Computed values

RbSnInBr4Cl2 (space group C2, no. 5)
functional: PBEsol
direction-averaged optical dielectric constant: 3.419
static refractive index n(0) averaged over directions: 1.849

Pb2SnSSe2 (space group P-3m1, no. 164), (10-10) biaxial strain, ε∥ = +2%, ε⊥ = 0
functional: WC
calculated bandgap: 0.0 eV

SrGa4 (space group I4/mmm)
functional: r²SCAN
electronic DOS in a window of about ±0.2 eV centered on the Fermi energy: 0.189 states/eV per atom

LiFeF4 (space group Cmmm, no. 65), [100] axis strained uniaxially by +1.6%
functional: HSE06
maximum first-shell Fe–neighbour separation r_max: 1.983 Å
avg. transverse strain εT: -0.332 %